2H-tin disulfide [P-3m1, trigonal], -3.6% [1-100] uniaxial strain; HSE06@PBE; calculated lowest direct band-gap energy E_dir: 2.664 eV [measured: unstrained SnS2 (CdI2 type (C6), P-3m1): smallest direct gap = 2.88 eV (direct transition, optical absorption)]
Cs2Sn4Cl5Br5 [Cm, monoclinic], +1.2% [100] uniaxial strain; HSE06@PBE; calculated lowest direct band-gap energy E_dir: 3.917 eV
hexagonal La2O3 [P-3m1], at 3 GPa; RPBE; calculated lowest direct band-gap energy E_dir: 4.077 eV [measured: La2O3 (C-form, Ia-3): optical gap = 5.6 eV (film, onset of strong absorption, UV absorption edge)]
Ba3SnTi2O9 [P4/mmm], +1% biaxial strain in the (100) plane, other dimensions held; PBE0+D3(BJ)-ATM; calculated lowest direct band-gap energy E_dir: 4.049 eV
zinc-blende ZnS [F-43m, cubic]; WC; calculated lowest direct band-gap energy E_dir: 1.849 eV [measured: band gap = 3.54 eV (β, 300 K)]
PTeAsSe2, sheet; HSE06 (remark: doubtful: the step to a band edge, which was taken from another method's bands, may not hold here); calculated lowest direct band-gap energy E_dir: 0.689 eV
Ga2Al2AsSb3 [R3m, rhombohedral], -2.25% [0001] uniaxial strain; LDA; calculated lowest direct band-gap energy E_dir: 0.246 eV
Ag2GaAlO4 [C2/m], at 15 GPa; PBEsol; calculated lowest direct band-gap energy E_dir: 1.510 eV
Ba2TiPbO6 [Amm2, orthorhombic], -0.75% (001) biaxial strain; PBE; calculated lowest direct band-gap energy E_dir: 1.268 eV
SrPbTi2O6 [P4/mmm, tetragonal], -2% (001) biaxial strain; r²SCAN; calculated lowest direct band-gap energy E_dir: 2.327 eV
α-lithium aluminate [R-3m, rhombohedral]; PBEsol; calculated lowest direct band-gap energy E_dir: 6.287 eV
cristobalite-type boron phosphate, -0.5% [100] uniaxial strain; HSE06@PBE; calculated lowest direct band-gap energy E_dir: 9.821 eV
Al2AsSb [R3m], -1.6% biaxial strain in the (0001) plane; PBE+D3; calculated lowest direct band-gap energy E_dir: 0.430 eV
BaSrZr2O6 [P4/mmm, tetragonal]; PBE; calculated lowest direct band-gap energy E_dir: 3.543 eV
KLaZr2O6 [Imm2]; r²SCAN; calculated lowest direct band-gap energy E_dir: 4.204 eV
GeHf5N8 [I-4], -0.75% biaxial strain in the (001) plane; PBE; calculated lowest direct band-gap energy E_dir: 1.954 eV